Relaxed structures from a DFT study of In on Ga's site at the Ga core of the 90° Shockley partial in GaP (F-43m)

They can include metastable forms and reference structures, such as a clean host or a free molecule. Learned potentials proposed many of the starting structures, and made any amorphous part.

The defect in the dipole's cell (Ga287InP288, charge +1, net moment 1 μB), relaxed in r2SCAN:
576
Lattice="18.8726 -18.9398 0.0166 21.1277 18.9398 -0.0294 0 0 15.4207" pbc="T T T"
Ga 17.305 -12.221 0.009
P 10.561 -9.859 0.019
P 17.278 -9.855 0.007
Ga 19.508 -9.069 0.005
P 19.548 -6.705 0.006
P 26.16 -6.714 0.002
Ga 28.377 -5.961 0.02
Ga 8.244 -5.903 0.013
Ga 15.107 -5.903 0.003
Ga 21.776 -5.913 0.003
P 8.051 -3.553 0.01
P 28.44 -3.593 0.015
P 15.237 -3.541 0.002
P 21.902 -3.548 0.002
Ga 3.64 -2.759 0.006
Ga 17.505 -2.756 0.004
P 3.287 -0.402 0.049
P 17.82 -0.405 0.013
Ga 1.039 0.401 0.006
Ga 7.543 0.438 0.011
P 34.079 2.714 0.002
P 20.333 2.758 -0.002
Ga 16.006 3.606 -0.002
Ga 22.575 3.56 -0.006
Ga 36.305 3.563 -0.015
P 16.073 5.948 0.005
P 22.68 5.919 -0.002
P 29.432 5.864 0.032
Ga 18.279 6.72 -0.002
Ga 24.919 6.697 0.002
Ga 31.678 6.687 -0.002
P 11.669 9.055 -0.012
P 18.295 9.072 0.002
P 24.948 9.061 -0.002
Ga 13.879 9.814 0.026
Ga 27.182 9.848 0.009
Ga 20.504 9.865 -0.006
P 20.461 12.226 -0.011
P 27.149 12.213 -0.009
Ga 16.048 12.944 -0.007
Ga 22.674 13.016 -0.015
P 22.555 15.378 -0.026
Ga 18.121 16.149 -0.023
Ga 29.416 3.475 0.087
P 13.851 12.16 0.068
Ga 30.66 -2.893 0.223
Ga 13.388 0.579 0.229
P 31.263 -0.6 0.748
Ga 11.142 0.64 1.257
P 33.329 -0.6 1.64
P 10.561 2.87 1.814
P 16.322 -16.171 1.932
Ga 18.539 -15.368 1.935
P 18.428 -13.011 1.934
P 25.041 -12.975 1.916
Ga 13.914 -12.255 1.938
Ga 20.643 -12.22 1.931
P 13.912 -9.87 1.934
P 20.614 -9.861 1.93
P 27.219 -9.855 1.915
Ga 16.157 -9.071 1.937
Ga 22.826 -9.066 1.93
Ga 29.44 -9.137 1.927
Ga 9.44 -9.033 1.95
P 29.432 -6.804 1.935
P 16.201 -6.698 1.942
P 22.859 -6.709 1.929
P 9.454 -6.634 1.934
Ga 18.448 -5.914 1.936
Ga 25.075 -5.935 1.926
Ga 11.729 -5.85 1.901
P 25.17 -3.573 1.922
P 11.853 -3.474 1.904
P 18.58 -3.549 1.942
Ga 33.75 -2.923 1.931
Ga 27.383 -2.822 1.936
Ga 14.167 -2.713 1.935
Ga 20.826 -2.748 1.926
P 27.708 -0.462 1.866
P 21.145 -0.394 1.909
Ga 23.409 0.407 1.857
Ga 37.751 0.411 1.89
P 4.07 2.768 1.917
P 17.037 2.76 1.93
P 23.698 2.759 1.911
Ga 32.837 3.435 1.93
Ga 25.978 3.523 1.918
Ga 6.235 3.622 1.876
Ga 19.255 3.555 1.929
Ga 12.729 3.692 1.889
P 32.793 5.838 1.918
P 19.358 5.915 1.927
P 26.054 5.895 1.924
P 12.768 6.012 1.921
Ga 8.368 6.749 1.87
Ga 14.986 6.724 1.932
Ga 21.578 6.713 1.926
P 14.987 9.064 1.949
P 21.609 9.076 1.924
P 28.334 9.062 1.936
Ga 17.19 9.846 1.931
Ga 23.835 9.866 1.924
P 17.148 12.199 1.93
P 23.803 12.233 1.917
Ga 19.345 13.001 1.918
Ga 26.031 13.032 1.921
P 19.229 15.361 1.905
Ga 21.42 16.168 1.902
P 21.106 18.53 1.902
Ga 31.628 -6.056 2.039
P 4.787 -3.54 1.953
Ga 7.011 -2.713 1.982
P 14.602 -0.384 1.997
Ga 4.412 0.414 1.963
Ga 16.814 0.4 1.967
Ga 28.31 6.672 1.964
P 6.704 -0.346 2.051
P 30.49 2.655 2.066
P 31.587 -3.717 2.172
Ga 29.86 0.366 2.375
P 11.209 -0.337 3.517
Ga 26.602 0.385 3.745
Ga 34.297 0.387 3.713
Ga 26.116 -9.108 3.847
P 28.331 -3.768 3.85
Ga 24.122 -2.765 3.845
Ga 10.731 -2.66 3.803
P 24.394 -0.407 3.82
P 36.593 -0.415 3.756
Ga 1.067 0.407 3.838
P 34.049 2.737 3.836
P 13.733 2.776 3.813
P 7.307 2.904 3.831
Ga 22.59 3.558 3.843
Ga 36.298 3.551 3.822
Ga 9.505 3.68 3.756
P 22.695 5.923 3.848
P 9.468 6.009 3.796
Ga 24.935 6.711 3.849
Ga 11.677 6.753 3.848
P 24.974 9.086 3.847
P 20.454 12.214 3.846
P 27.214 12.283 3.843
Ga 22.666 13.007 3.843
P 22.539 15.367 3.835
Ga 18.12 16.169 3.824
P 19.649 -16.174 3.861
Ga 21.85 -15.369 3.861
P 15.069 -13.026 3.86
P 21.744 -13.016 3.858
Ga 17.302 -12.229 3.859
Ga 23.945 -12.221 3.854
P 10.56 -9.87 3.872
P 17.28 -9.865 3.86
P 23.909 -9.872 3.855
Ga 19.509 -9.076 3.858
Ga 12.799 -9.044 3.862
P 26.118 -6.769 3.854
P 12.828 -6.657 3.853
P 19.552 -6.713 3.858
Ga 28.338 -6.088 3.862
Ga 15.092 -5.884 3.872
Ga 21.775 -5.915 3.855
Ga 8.333 -5.796 3.868
P 21.899 -3.554 3.851
P 34.838 -3.621 3.876
P 15.21 -3.512 3.896
P 8.344 -3.38 3.861
Ga 3.616 -2.772 3.869
Ga 17.493 -2.742 3.875
P 3.299 -0.409 3.857
P 17.825 -0.392 3.917
Ga 13.478 0.41 3.895
Ga 20.083 0.405 3.866
P 27.075 2.715 3.871
P 20.348 2.761 3.851
Ga 15.953 3.548 3.852
P 16.043 5.907 3.86
P 29.426 5.857 3.918
Ga 18.257 6.694 3.854
Ga 31.678 6.674 3.854
P 11.666 9.085 3.856
P 18.283 9.051 3.855
Ga 13.887 9.805 3.885
Ga 20.493 9.853 3.852
Ga 27.215 9.893 3.856
P 13.868 12.14 3.925
Ga 16.048 12.961 3.864
Ga 7.627 0.6 4.018
Ga 29.4 3.468 3.984
Ga 30.446 -2.922 4.101
P 29.878 -0.614 4.644
Ga 10.065 0.611 5.303
P 27.804 -0.605 5.512
P 33.419 -0.466 5.688
Ga 37.725 0.401 5.696
P 10.52 2.87 5.694
Ga 8.372 6.744 5.74
P 21.115 18.538 5.727
P 16.302 -16.179 5.781
Ga 18.526 -15.379 5.786
P 18.419 -13.019 5.789
P 25.043 -12.977 5.789
Ga 13.949 -12.222 5.791
Ga 20.637 -12.229 5.787
P 13.931 -9.851 5.784
P 20.607 -9.869 5.787
P 27.221 -9.854 5.775
Ga 16.172 -9.065 5.787
Ga 22.819 -9.074 5.78
Ga 29.437 -9.115 5.802
Ga 9.44 -9.038 5.8
P 29.431 -6.779 5.81
P 16.216 -6.701 5.786
P 22.848 -6.72 5.783
P 9.449 -6.64 5.797
Ga 25.063 -5.959 5.781
Ga 18.459 -5.916 5.786
Ga 11.707 -5.829 5.784
P 4.803 -3.555 5.782
P 18.597 -3.556 5.787
P 25.138 -3.607 5.781
P 11.76 -3.429 5.792
Ga 27.346 -2.913 5.76
Ga 20.839 -2.752 5.783
Ga 33.73 -2.832 5.787
Ga 7.033 -2.733 5.778
Ga 14.088 -2.679 5.826
P 6.543 -0.393 5.844
P 21.156 -0.399 5.786
Ga 4.318 0.415 5.789
Ga 16.674 0.407 5.83
Ga 23.386 0.418 5.766
P 4.072 2.775 5.772
P 17.021 2.758 5.783
P 23.682 2.769 5.778
Ga 19.251 3.547 5.776
Ga 32.919 3.542 5.802
Ga 6.248 3.618 5.793
Ga 12.746 3.595 5.758
Ga 25.946 3.551 5.773
P 12.752 5.944 5.767
P 19.356 5.911 5.78
P 26.044 5.916 5.784
P 32.842 5.908 5.78
Ga 14.967 6.699 5.791
Ga 21.58 6.706 5.775
Ga 28.297 6.697 5.819
P 14.979 9.045 5.809
P 21.611 9.07 5.777
P 28.329 9.079 5.792
Ga 17.187 9.829 5.783
Ga 23.838 9.859 5.775
P 17.153 12.181 5.781
P 23.804 12.226 5.768
Ga 19.344 13.005 5.772
Ga 26.031 13.021 5.768
P 19.227 15.369 5.757
Ga 21.421 16.174 5.759
Ga 31.636 -6.045 5.865
P 31.603 -3.703 5.949
P 14.363 -0.322 5.936
P 30.685 2.702 5.926
Ga 31.283 0.408 6.229
P 9.773 -0.391 7.433
Ga 10.411 -2.697 7.627
P 24.548 -0.405 7.631
Ga 26.853 0.39 7.583
Ga 34.532 0.373 7.568
Ga 9.488 3.652 7.65
P 19.643 -16.176 7.712
Ga 21.845 -15.374 7.717
P 15.075 -13.019 7.719
P 21.749 -13.013 7.713
Ga 17.306 -12.223 7.719
Ga 23.943 -12.185 7.706
P 10.56 -9.859 7.731
P 17.281 -9.859 7.717
P 23.922 -9.836 7.707
Ga 12.804 -9.056 7.71
Ga 19.51 -9.071 7.715
Ga 26.136 -9.064 7.701
P 12.845 -6.676 7.689
P 19.552 -6.707 7.716
P 26.159 -6.712 7.711
Ga 28.376 -5.96 7.731
Ga 8.266 -5.888 7.728
Ga 15.105 -5.902 7.711
Ga 21.778 -5.913 7.713
P 28.44 -3.593 7.726
P 34.828 -3.647 7.701
P 8.178 -3.523 7.728
P 15.235 -3.54 7.705
P 21.908 -3.548 7.711
Ga 3.658 -2.758 7.721
Ga 17.506 -2.755 7.71
Ga 24.135 -2.752 7.703
P 3.326 -0.397 7.749
P 17.828 -0.404 7.708
P 36.736 -0.423 7.653
Ga 1.062 0.402 7.706
Ga 20.063 0.406 7.693
P 27.112 2.735 7.675
P 34.079 2.714 7.711
P 7.332 2.789 7.7
P 20.336 2.76 7.706
P 13.816 2.889 7.709
Ga 16.011 3.611 7.714
Ga 22.577 3.563 7.703
Ga 36.306 3.56 7.695
P 22.684 5.923 7.708
P 29.432 5.865 7.743
P 9.461 5.985 7.664
P 16.075 5.952 7.718
Ga 11.675 6.72 7.695
Ga 18.282 6.723 7.71
Ga 24.924 6.704 7.712
Ga 31.677 6.687 7.71
P 11.669 9.055 7.701
P 18.297 9.075 7.713
P 24.956 9.07 7.708
Ga 13.878 9.814 7.738
Ga 20.507 9.868 7.704
Ga 27.192 9.862 7.72
P 20.465 12.229 7.699
P 27.165 12.233 7.704
Ga 16.047 12.944 7.703
Ga 22.68 13.02 7.697
P 22.568 15.383 7.685
Ga 18.117 16.149 7.687
Ga 7.583 0.417 7.781
Ga 29.416 3.476 7.798
P 13.851 12.16 7.779
Ga 30.659 -2.893 7.934
Ga 13.391 0.591 7.946
P 31.262 -0.6 8.459
Ga 11.17 0.596 9.027
P 33.328 -0.6 9.35
P 11.783 -3.434 9.491
P 10.554 2.84 9.543
P 16.324 -16.172 9.64
Ga 18.54 -15.369 9.643
P 18.429 -13.013 9.643
P 25.037 -12.97 9.62
Ga 13.916 -12.259 9.646
Ga 20.645 -12.222 9.64
P 13.915 -9.875 9.638
P 20.615 -9.862 9.64
P 27.216 -9.847 9.624
Ga 16.159 -9.072 9.645
Ga 22.827 -9.066 9.638
Ga 29.439 -9.135 9.64
P 29.432 -6.802 9.646
P 16.203 -6.699 9.647
P 22.86 -6.709 9.639
Ga 18.45 -5.914 9.643
Ga 25.075 -5.934 9.637
Ga 11.714 -5.825 9.586
P 25.171 -3.572 9.633
P 18.587 -3.549 9.643
Ga 33.749 -2.922 9.642
Ga 27.383 -2.821 9.647
Ga 14.138 -2.698 9.613
Ga 20.831 -2.747 9.633
P 27.707 -0.461 9.578
P 21.145 -0.393 9.615
Ga 23.41 0.408 9.566
Ga 37.756 0.411 9.593
P 4.066 2.767 9.627
P 17.046 2.761 9.639
P 23.699 2.76 9.62
Ga 32.837 3.434 9.64
Ga 25.978 3.524 9.628
Ga 6.227 3.626 9.603
Ga 19.26 3.558 9.638
Ga 12.719 3.679 9.614
P 32.794 5.837 9.628
P 19.362 5.918 9.637
P 26.055 5.897 9.634
P 12.765 6.003 9.638
Ga 14.983 6.72 9.646
Ga 21.582 6.716 9.636
Ga 8.361 6.759 9.584
P 21.614 9.08 9.634
P 28.336 9.066 9.648
Ga 17.189 9.845 9.642
Ga 23.839 9.872 9.635
P 17.148 12.198 9.64
P 23.81 12.239 9.628
Ga 19.345 13.002 9.628
Ga 26.039 13.042 9.634
P 19.229 15.361 9.612
Ga 21.42 16.168 9.607
P 21.113 18.531 9.597
Ga 9.441 -9.031 9.663
P 9.453 -6.633 9.651
Ga 31.628 -6.055 9.75
P 4.821 -3.531 9.658
Ga 7.054 -2.69 9.694
P 14.637 -0.381 9.688
Ga 4.436 0.412 9.683
Ga 16.837 0.399 9.663
Ga 28.311 6.674 9.675
P 14.986 9.061 9.66
P 6.719 -0.331 9.807
P 30.49 2.655 9.776
P 31.586 -3.717 9.883
Ga 29.859 0.366 10.087
P 11.321 -0.349 11.241
Ga 34.3 0.388 11.422
P 12.829 -6.656 11.532
Ga 10.764 -2.647 11.458
P 24.391 -0.407 11.531
P 36.598 -0.414 11.462
Ga 1.06 0.406 11.541
Ga 26.6 0.385 11.457
P 34.051 2.737 11.545
P 13.746 2.766 11.525
P 7.275 2.904 11.543
Ga 36.3 3.551 11.532
Ga 9.467 3.687 11.474
P 9.463 6.018 11.501
P 22.538 15.367 11.536
Ga 18.121 16.169 11.532
P 19.643 -16.174 11.57
Ga 21.845 -15.372 11.572
P 15.07 -13.025 11.57
P 21.742 -13.017 11.568
Ga 17.303 -12.229 11.569
Ga 23.942 -12.217 11.561
P 10.561 -9.869 11.583
P 17.28 -9.865 11.569
P 23.907 -9.868 11.564
Ga 19.51 -9.075 11.568
Ga 26.114 -9.104 11.558
Ga 12.8 -9.043 11.557
P 26.117 -6.766 11.565
P 19.551 -6.712 11.568
Ga 28.338 -6.087 11.573
Ga 15.092 -5.881 11.572
Ga 21.775 -5.915 11.565
Ga 8.337 -5.774 11.584
P 28.331 -3.767 11.561
P 21.897 -3.554 11.562
P 34.838 -3.621 11.585
P 15.214 -3.509 11.568
P 8.358 -3.357 11.59
Ga 3.613 -2.767 11.564
Ga 24.121 -2.765 11.557
Ga 17.496 -2.741 11.567
P 3.284 -0.407 11.558
P 17.832 -0.391 11.624
Ga 13.533 0.39 11.6
Ga 20.087 0.405 11.575
P 27.074 2.715 11.581
P 20.351 2.762 11.561
Ga 15.955 3.547 11.56
Ga 22.592 3.559 11.553
P 16.047 5.906 11.57
P 22.696 5.924 11.558
P 29.426 5.857 11.628
Ga 18.259 6.694 11.564
Ga 24.937 6.713 11.559
Ga 31.678 6.675 11.565
Ga 11.673 6.752 11.561
P 11.666 9.085 11.567
P 18.284 9.052 11.565
P 24.976 9.088 11.558
Ga 13.887 9.806 11.595
Ga 20.494 9.853 11.561
Ga 27.217 9.899 11.568
P 13.869 12.141 11.635
P 20.453 12.214 11.555
P 27.219 12.29 11.556
Ga 16.049 12.961 11.574
Ga 22.665 13.007 11.551
Ga 29.4 3.469 11.695
Ga 30.446 -2.921 11.813
Ga 7.715 0.598 11.792
P 29.878 -0.613 12.356
Ga 9.935 0.623 12.84
P 27.803 -0.604 13.223
P 11.85 -3.474 13.391
P 33.422 -0.466 13.398
Ga 37.724 0.401 13.405
P 10.52 2.856 13.374
Ga 8.367 6.747 13.445
P 21.111 18.539 13.435
P 16.3 -16.178 13.493
Ga 18.524 -15.379 13.497
P 18.419 -13.018 13.5
P 25.035 -12.966 13.5
Ga 13.949 -12.217 13.499
Ga 20.637 -12.228 13.498
P 20.606 -9.868 13.498
P 27.219 -9.852 13.485
P 13.929 -9.844 13.489
Ga 16.17 -9.061 13.495
Ga 22.819 -9.075 13.492
Ga 29.435 -9.114 13.512
Ga 9.441 -9.033 13.51
P 29.431 -6.778 13.52
P 16.212 -6.696 13.492
P 22.847 -6.72 13.495
P 9.453 -6.634 13.508
Ga 25.062 -5.959 13.494
Ga 18.456 -5.913 13.495
Ga 11.727 -5.849 13.473
P 4.771 -3.56 13.481
P 18.588 -3.552 13.493
P 25.136 -3.606 13.493
Ga 27.345 -2.913 13.472
Ga 20.833 -2.752 13.492
Ga 33.732 -2.831 13.497
Ga 6.978 -2.7 13.477
Ga 14.132 -2.688 13.511
P 6.461 -0.377 13.539
P 21.151 -0.399 13.501
Ga 4.276 0.404 13.511
Ga 16.687 0.405 13.545
Ga 23.383 0.418 13.478
P 4.056 2.771 13.485
P 17.025 2.757 13.492
P 23.681 2.768 13.49
Ga 19.253 3.546 13.486
Ga 32.921 3.542 13.512
Ga 6.226 3.632 13.483
Ga 12.727 3.587 13.454
Ga 25.946 3.55 13.484
P 12.755 5.939 13.473
P 19.357 5.91 13.49
P 26.044 5.915 13.494
P 32.843 5.909 13.49
Ga 14.966 6.698 13.499
Ga 21.579 6.705 13.485
Ga 28.297 6.697 13.529
P 14.98 9.044 13.519
P 21.609 9.068 13.486
P 28.33 9.079 13.502
Ga 17.187 9.829 13.493
Ga 23.834 9.856 13.485
P 17.153 12.181 13.491
P 23.797 12.221 13.477
Ga 19.344 13.005 13.481
Ga 26.022 13.02 13.475
P 19.227 15.369 13.465
Ga 21.42 16.175 13.465
Ga 31.637 -6.044 13.575
P 30.686 2.703 13.636
P 31.605 -3.702 13.659
P 14.392 -0.332 13.651
Ga 31.285 0.409 13.939
P 9.74 -0.249 15.058
In 10.427 -2.668 15.341
P 24.547 -0.406 15.343
Ga 26.852 0.389 15.293
Ga 34.534 0.373 15.28
Ga 9.486 3.645 15.319
P 19.638 -16.175 15.427
Ga 21.84 -15.372 15.425
P 15.073 -13.014 15.43
P 21.747 -13.011 15.426
Ga 23.942 -12.185 15.419
P 23.921 -9.836 15.422
Ga 12.805 -9.054 15.421
Ga 26.137 -9.067 15.413
P 12.847 -6.675 15.402
P 34.831 -3.647 15.411
Ga 24.131 -2.753 15.415
P 36.739 -0.422 15.366
Ga 20.057 0.404 15.412
P 27.112 2.735 15.386
P 7.318 2.806 15.39
P 13.811 2.881 15.409
P 9.46 5.982 15.366
Ga 11.674 6.72 15.395
